{"formula": "RuCuAl3", "sg": "#107", "case": "neutral Al_Ru center, relative to the pure elements, supercell of 25 atoms", "xc": "DFT (PBEsol)", "formation energy [eV]": 2.40}
{"formula": "Be2Hf", "sg": "#191", "case": "(11-20) surface, 5.6 Å thin film", "xc": "HSE06 hybrid DFT", "theoretical band gap [eV]": 0.00}
{"formula": "Cd3Zn3Te4Se2", "sg": "#8", "xc": "HSE06 hybrid DFT", "mean distance from Te to its 4 nearest neighbours [Å]": 2.731}
{"formula": "Ca2CuFeO3Se", "sg": "P4/nmm", "case": "(100) surface, 3.8 Å film", "xc": "HSE06 hybrid DFT", "density of states within about 0.2 eV of the Fermi level [states/eV per atom]": 0.163, "spin polarisation near the Fermi level [%]": -76.45, "largest spin moment on one atom [μB]": 3.818}